{"formula": "AlLuY2O", "sg": "P4/mmm, #123", "xc": "MACE-MPA-0 (machine-learned potential)", "lowest optical phonon at the zone centre (negative if imaginary) [cm⁻¹]": 90.84}